Computed values

* sulvanite-type Cu3TaS4, (100) face, half a plane of Cu termination above 2 S, from the bulk band edges: r2SCAN ionization potential 4.74 eV
* BiInO3 [No. 62], (001) face, 2 O termination above O, from the bulk band edges: r2SCAN ionization potential 5.79 eV
* NiCoCr4S8 [No. 216], (110) face, half a plane of S termination above half a plane of Cr, half a plane of S and NiCoCr2S4, from the bulk band edges: r2SCAN ionization potential 5.69 eV
* Cu2SO4 [Fddd], (001) surface, ending in CuO2 over S, from the bulk band edges: r2SCAN+rVV10 ionization potential 5.13 eV
* Ba2Pd(AsO4)2 [No. 12], (20-1) face, Ba termination above O, from the bulk band edges: HSE06 ionization potential 5.61 eV
* Sr14Sn3As12 [No. 146], (11-20) face, As termination above Sr, from the bulk band edges: HSE06 ionization potential 3.92 eV
* LaSeCl [No. 62], (101) face, Cl termination above La, from the bulk band edges: HSE06 ionization potential 6.03 eV
* Mg4P6ON12 [I-43m], (211) surface, ending in half a plane of N over 2 P, from the bulk band edges: r2SCAN ionization potential 7.19 eV
* TmNiBi [No. 216], (100) face, TmBi termination above Ni, from the bulk band edges: HSE06 (remark: 4f levels left out) ionization potential 3.37 eV
* tetragonal Ru2Ge3, (100) face, Ge termination above 2 Ru, from the bulk band edges: r2SCAN ionization potential 4.58 eV
* C28H28Cu2I2N6S2 [No. 2], (001) face, H (out of HS) termination above C, H, half a plane of H, C (out of CH2) and NI, from the bulk band edges: HSE06 ionization potential 5.69 eV
* Cu3Mo2O9 [No. 2], (010) face, O termination above O and Mo, from the bulk band edges: HSE06 ionization potential 9.07 eV
* AgZn2AlS4 [I-42m], (101) surface, ending in half a plane of Ag over S, from the bulk band edges: r2SCAN ionization potential 6.20 eV
* NiO [Fm-3m], (110) surface, ending in NiO over NiO, from the bulk band edges: r2SCAN+U ionization potential 5.75 eV [experimental value: NiO (Fm-3m): ionisation energy 5.4 eV]
* Sr2MgRhO6 [I4/m], (001) surface, ending in Sr2O2 over MgRhO4, from the bulk band edges: HSE06 ionization potential 5.31 eV
* BiNbO4 [Pnna], (121) surface, ending in O over O and 2 O, from the bulk band edges: r2SCAN ionization potential 7.42 eV
* Ba8Bi4OF2 [I4/mmm], (101) surface, ending in Ba over Bi, Ba and F, from the bulk band edges: r2SCAN+rVV10 ionization potential 2.56 eV
* Sr2FeO3Br [No. 129], (001) face, Br termination above Sr, from the bulk band edges: r2SCAN+U+rVV10 ionization potential 6.62 eV
* HfS2 [No. 11], (100) face, 2 S termination above Hf, from the bulk band edges: HSE06 ionization potential 6.48 eV
* BaPO3F [No. 14], (100) face, Ba termination above O, from the bulk band edges: r2SCAN ionization potential 5.89 eV
* Ti2Ru3As2 [No. 160], (01-12) face, half a plane of Ru termination above As, from the bulk band edges: r2SCAN ionization potential 4.56 eV
* cubic Sr2Si [No. 225], (110) face, half a plane of Sr2Si termination above Sr2Si, from the bulk band edges: HSE06 ionization potential 3.19 eV
* BiScS3 [No. 11], (10-1) face, S termination above ScS, from the bulk band edges: HSE06 ionization potential 6.23 eV
* SrRhF6 [No. 2], (10-1) face, F termination above F, F and SrRh, from the bulk band edges: r2SCAN ionization potential 8.08 eV
* YCuO3 [No. 57], (111) face, O termination above CuO2, from the bulk band edges: HSE06 ionization potential 7.26 eV
* MgRu2O6 [No. 136], (110) face, 2 O termination above O, from the bulk band edges: r2SCAN ionization potential 6.63 eV
* La2BiCuS5 [No. 62], (101) face, half a plane of S termination above S, from the bulk band edges: r2SCAN ionization potential 5.80 eV
* BaAg2Te2 [No. 62], (210) face, Te termination above Te and Ba, from the bulk band edges: HSE06 ionization potential 4.81 eV
* SrGa2As2 [No. 10], (001) face, Ga termination above As, from the bulk band edges: HSE06 ionization potential 3.93 eV
* Gd4Zr3O12 [No. 1], (21-3) face, Gd4Zr3O9 termination above 3 O, from the bulk band edges: HSE06 ionization potential 6.57 eV
* DyMoO4Cl [C2/m], (001) surface, ending in Cl over Dy, 2 O, O and Mo, from the bulk band edges: HSE06 (remark: 4f levels left out) ionization potential 9.57 eV
* Sc2Te3 [Immm], (011) surface, ending in Te over Sc, Te and Sc, from the bulk band edges: HSE06 ionization potential 5.18 eV